| crystal | symmetry | system | theory | remark | formation energy with Fermi level in mid gap [eV] | most stable charge with Fermi level in mid gap [e] |
|---|---|---|---|---|---|---|
| orthorhombic ZnMgO2 | Pmc21, orthorhombic | point defect Re_Zn, ordered structure, atoms exchanged with the bulk elements | rev-vdW-DF2 with HSE06 band edges | an unsure finite-size correction; not checked against measurements | 2.64 | 3 |